Computed values

monoclinic BaSb₂Se₄ (space group P2₁/c), Sb-on-Se antisite (Sb(Se)), Wyckoff position 4e (0.4, 0.08, 0.4), at the chemical potential limit most favorable to the defect | r2SCAN+rVV10 with HSE06 band edges (remark: further charges may be stable) | charge-state +3 formation energy (E_F at the VB maximum): 0.99 eV | charge-state +2 formation energy (E_F at the VB maximum): 0.55 eV | charge-state +1 formation energy (E_F at the VB maximum): 0.71 eV | charge-state 0 formation energy (E_F at the VB maximum): 1.28 eV | charge-state -1 formation energy (E_F at the VB maximum): 1.84 eV
Li3NbO4 (space group I-43m), interstitial O, in the growth that favours it most | r2SCAN with HSE06 band edges | charge-state +2 formation energy (E_F at the VB maximum): 0.45 eV | charge-state +1 formation energy (E_F at the VB maximum): 1.30 eV | charge-state 0 formation energy (E_F at the VB maximum): 2.53 eV | charge-state -2 formation energy (E_F at the VB maximum): 9.56 eV